Q: What does r2SCAN+rVV10 give for CoRh (Pnma)?
A: The ΔHf is 0.01 eV per atom.